Calculated properties

pristine Mo(110) after an uptake of 10.7 N atoms nm⁻², recoil ejection of N from the surface, N bonded to 3 Mo atoms of the slab and 0.33 Å lower than the highest atom, initial velocity along the outward normal, 0.84 nm² supercell, T = 0 K
functional: PBEsol on r2SCAN geometries
remark: the same calculation in r2SCAN missed its lab check on differences between elements' cohesive energies
frozen-geometry removal energy E_rem of neutral N: 7.87 eV

amorphous In-Ga-Zn oxide (In:Ga:Zn = 2:3:1), In atom (bonded to 6 O; 2.61 Å from the defect) at interstitial H (charge +1; as a hydroxyl; nearest metals Ga at 2.3 Å, In at 2.6 Å, In at 2.7 Å, In at 2.9 Å and In at 2.9 Å)
functional: DFT (r2SCAN)
remark: not checked against measurements; a learned potential made the glass; without the cell's charged background, about 0.2 eV higher per unit of positive charge; with the core hole its sign may differ
In 1s binding energy shift in the initial-state approximation, relative to the In mean in the pristine film: 0.08 eV
In 1s binding energy shift without final-state effects, relative to the same atom in the absence of the defect: -0.09 eV

Al2SbAs [P-4m2, no. 115], Cu(Al), ordered alloy, at the chemical-potential limit that minimizes the defect formation energy, μ_Cu = -0.11 eV and μ_Al = -0.48 eV referenced to the elements
functional: r2SCAN+rVV10 with HSE06 band edges
remark: not checked against measurements
defect formation energy ΔH_D,q (q = -2, E_F = E_V): 3.29 eV

bare (010) facet of β-phase Ga2O3, band of the antisymmetric C-H stretch of CH3 bonded to N (mixed with the C-H stretch of CH3 bonded to Si; the lower in wavenumber of 2 such; 2 modes per cell) at the reacting site after the step SiMe3(NMe2) → SiMe3* + NMe2*, in-plane cell area of 1.4 nm²
functional: DFT-PBEsol
remark: such values missed their lab check in r2SCAN+rVV10; the product may have lower forms
intensity-weighted mean harmonic frequency: 2994 1/cm

Cu(100), with half a layer of Cl in fourfold hollows (c(2×2)), recoil ejection of CuCl from the surface, whole-group outward normal kick of CuCl (shared ligands counted), surface bonds 8 Cu-Cu + 1 Cu-Cl + 3 Cl-Cu, Cu depth 1.66 Å below the highest atom, 1.01 nm² cell at 0 K
functional: DFT (r2SCAN)
average Cu-Cu bond length to the surface before the kick: 2.53 angstrom
Cu–Cl distance (bond to the surface, before recoil): 2.44 angstrom
mean length of its Cl–Cu bonds with the surface prior to the kick: 2.44 angstrom
initial Cu-Cl bond length within the group: 2.44 angstrom
net charge of the group from Bader analysis before the impulse: -0.28 e
pre-kick Bader charge of the kicked Cu: 0.25 e

5-layer stack of InSe in AbbA BccB CaaC AbbA CaaC stacking, bottom-up stacking notation, uppercase anions
functional: DFT (LDA)
remark: not checked against measurements
valence-band maximum (VBM) vs. vacuum above the slab: -5.494 eV
conduction band minimum relative to the top vacuum level: -4.909 eV

amorphous In-Ga oxide (In:Ga = 2:1), O atom (neighbours In at 2.19 Å (which has 6 O), In at 2.20 Å (5 O), In at 2.25 Å (6 O), In at 2.30 Å (6 O); 2.02 Å from the defect) at an O vacancy (charge +2; the missing O was bonded to 2 In and 2 Ga; nearest metals Ga at 2.3 Å, Ga at 2.3 Å, In at 2.4 Å, In at 2.4 Å and In at 3.6 Å)
functional: LAK ΔSCF on r2SCAN geometries
remark: not checked against measurements; a learned potential made the glass; without the cell's charged background, about 0.2 eV higher per unit of positive charge
ΔE_B(O 1s) with respect to the pristine-film O average: -0.01 eV

amorphous multicomponent oxide with In, Ga and Zn cations in a mole ratio of 3:1:2, O atom (bonded to 2 In and 1 Ga; 3.93 Å from the defect) at interstitial H (charge +1; as a hydroxyl; nearest metals Zn at 2.4 Å, Zn at 2.5 Å, Zn at 2.7 Å, Zn at 2.8 Å and Ga at 3.1 Å)
functional: DFT (r2SCAN)
remark: not checked against measurements; a learned potential made the glass; without the cell's charged background, about 0.2 eV higher per unit of positive charge; with the core hole its sign may differ
O 1s binding energy shift in the initial-state approximation, relative to the O mean in the pristine film: -0.23 eV
O 1s binding energy shift without final-state effects, relative to the same atom in the absence of the defect: 0.06 eV

individual Pd adatom at the Zn(0001) B-step with triangular microfacets
functional: r2SCAN+rVV10
remark: the adatom is metastable, as it's lower once it enters or rearranges the surface
distance to the nearest Zn atom at the step's foot: 2.46 angstrom
Bader charge at the step's foot: -0.51 e
Hirshfeld spin moment, absolute value, at the step's foot: 0.00 μB

Zr-substituted perovskite PbTiO3 (6 Zr on Ti sites per 8 formula units), one quasi-random supercell, relaxed to zero stress, SG Cc
functional: DD-PBE0 on r2SCAN+rVV10 geometries
remark: not checked against measurements
calculated energy band gap: 3.90 eV

Be atom occupying an Mo site in amorphous MoN, site average
functional: PBEsol on r2SCAN geometries
remark: not checked against measurements; a learned potential made the glass; some hops differ from the host atom's; only 1 site gave a value; sites were chosen for an easy hop of the host's atom
solute–vacancy binding energy for an adjacent Mo vacancy (positive = attraction): 0.64 eV
vacancy-mechanism activation energy referenced to Mo self-diffusion, ΔE_m − E_b with E_b positive for attraction: -0.99 eV

a-In-Zn-O (cation ratio In:Zn = 1:1), O atom (bonded to 2 In and 2 Zn; 3.71 Å from the defect) at interstitial H (charge +1; as a hydroxyl; nearest metals In at 2.4 Å, Zn at 2.4 Å, In at 2.7 Å, Zn at 2.7 Å and In at 2.7 Å)
functional: HSE06 on r2SCAN geometries
remark: such values missed their lab check; a learned potential made the glass
¹⁷O quadrupole coupling C_Q (eQV_zz/h): -3.79 MHz

reaction NH* → H* + N* on Al/Co-terminated CoAl(110) precovered with 14.3 Al per nm², in-plane cell area 0.91 nm²
functional: optB88-vdW//rev-vdW-DF2
remark: the same calculation in rev-vdW-DF2 missed its lab check on clean surfaces' barriers; the surface itself rearranges
E_TS − E(separately adsorbed products): 1.94 eV

transition state of the gas-phase protolysis Ni(CH2CHCH2)Cp + CH3CH2OH → Ni(CH2CHCH2)(CH3CH2O) + CpH, on the S = 0 spin surface
functional: ωB97X-D3(BJ)
modulus of the imaginary frequency ω‡: 891 1/cm
Hirshfeld group charge Q of the atoms originating from the first reactant: 0.11 e

O interstitial near the interface of SiO2 on both c-plane faces of 4H-SiC (model no. 3), a-SiO2 on 4H-SiC(0001), Si face, interface 1, 1.0 Å into the SiO2, neighbours 2 Si at q = 0, 2 Si at q = -2
functional: hybrid DFT (HSE06)
remark: one site in one model; its rebonding leaves an atom further out short of a bond; the defect moves or rebonds away from this site; this method missed its lab check
effective electron correlation energy, U_eff, of the defect in charge state -1: -1.32 eV

monoclinic HfO2, In(Hf)-Zr(Hf) pair, charge +1, spin 1, about C1 symmetry, nucleus: O with 1 Zr at 2.15 Å, 1 In at 2.20 Å and 1 Hf at 2.28 Å, with the most spin
functional: hybrid DFT (HSE06)
local p-channel spin population (PAW-sphere projection): 0.674 electrons

CuI (110), reaction Cu(py)2* + I* → Cu vacancy + CuI(py)2(g) (py = pyridine) at a top Cu atom (originally bonded to 3 I), surface area of 1.52 nm² per cell
functional: rev-vdW-DF2//r2SCAN+rVV10
remark: not checked against measurements; a state may be metastable; crowded by its periodic images; includes a rearrangement of the surface; the vacancy's form may be peculiar to r2SCAN+rVV10
energy required for desorption of the etch product: 2.36 eV

SiHMe3 adsorbed on fluorinated rutile TiO2(110), with 5.2 terminal F and 5.2 bridging F per nm², coverage 0.87 per nm², reacted: split into SiC2H6F2 (with F2 from the surface, unbound) and CH4 (unbound), 1 Si-H and 1 Si-C bonds opened and 1 C-H bond formed
functional: rev-vdW-DF2//r2SCAN+rVV10
remark: not checked against measurements; electrons probably enter the slab's conduction band, so it's sensitive to the cell and method; depends on the slab's thickness; the surface is metastable, as it has a lower form; other products may be lower
adsorption energy with surface reaction, referenced to the gas-phase molecule (exothermic negative): -3.25 eV

amorphous SiOₓ with x = 1.75 (modelled as Si40O70), reaction Si-O + HBr → Si-Br + H-O of one molecule with one Si-O bond, at one 1.63 Å bond picked as typical, with the attacked Si bonded to 3 O and 1 Si, and the leaving O to 2 Si at an angle of 147° to the bond
functional: r2SCAN+rVV10
remark: the glass is a bond-switching model; the attacked bond doesn't fully break; a higher saddle may lie on the way
ΔE_ZPE at the TS (vs. free gas + empty glass): 0.00 eV

zinc-blende GaAs [F-43m, no. 216], Be(Ga)-Ga(As) pair, charge -1, C3v symmetry, local vibrational mode: the highest of 2, 2-fold degenerate
functional: DFT (r2SCAN)
harmonic wavenumber ν̃: 550 1/cm
harmonic vibrational frequency (64-site supercell, single k-point): 541 1/cm

amorphous In-Ga-Zn oxide (In:Ga:Zn = 5:1:6), O atom (bonded to 2 In and 2 Zn at 2.03 to 2.20 Å), defect-free, quenched sample 6
functional: DFT (r2SCAN)
remark: such values missed their lab check; a learned potential made the glass
¹⁷O quadrupole coupling C_Q (eQV_zz/h): -1.07 MHz
η (EFG): 0.47

bixbyite In2O3 [Ia-3], F on O's site next to a vacancy of In, on the In site with 6 O neighbours at a mean 2.19 Å, net spin 1 μB at charge -1 and 0 μB at charge -2
functional: DD-r2SCAN
remark: one charge is never the lowest (negative U); the host also self-traps holes; such values missed their lab check
emission FWHM at 0 K for hole capture in charge state -2: 0.44 eV

Al4Sb3As [P-43m, no. 215], Mg(Al), ordered alloy
functional: hybrid DFT (HSE06)
shortest Mg–As separation, defect charge 0: 2.56 angstrom
off-center distance of the Mg dopant, charge state 0: 0.14 angstrom

the reaction H2* → 2 H* on Ru/Si-terminated CsCl-type RuSi(110) precovered with 8.2 Cl per nm², 0.97 nm² cell
functional: r2SCAN+rVV10//rev-vdW-DF2
remark: the same calculation in rev-vdW-DF2 missed its lab check on clean surfaces' barriers; the surface itself rearranges; the layer rearranges into a lower form than its reference; the layer has a lower arrangement that the search missed; the search may have missed a lower arrangement of the layer
E_TS − E(separately adsorbed products): 0.55 eV